Computed values

Q: What does PBE+D3(BJ) give for Ti2N2ClBr [Pmm2] (biaxially strained by +1.5% in the (001) plane)?
A: The volume is 18 Å³/atom.

Task: estimate the SevenNet-l3i5 (machine-learned potential) result for CoNi3Cu8 [Pm-3m] (-2.4% biaxial strain in the (110) plane).
Answer: volume 13 Å³/atom